[PET-MAD-S 1.6 (machine-learned potential)] hexagonal Mg₂In₂O₅ (P6₃/mmc), -2% biaxial strain in the (11-20) plane: volume = 12.7 Å3/atom
[PET-OMat-S (machine-learned potential)] monoclinic La₂YLuO₆ (Pm), -0.8% biaxial strain in the (100) plane: E_strained − E_unstrained = 1.367 meV/atom, average in-plane stress (tensile positive) = -1.799 GPa